Simulation summary

| crystal | case | theory | remark | adsorption energy relative to that on the clean surface (positive = destabilized) [eV] |
|---|---|---|---|---|
| H atom on hexafluoroacetylacetonate-precovered Ru(0001), 1.3 hfac per nm² | 1.59 nm² cell, hfac: hexafluoroacetylacetonate | RPBE//rev-vdW-DF2 | the same calculation in rev-vdW-DF2 missed its lab check on clean surfaces; the clean surface's cell may differ in width | 0.01 |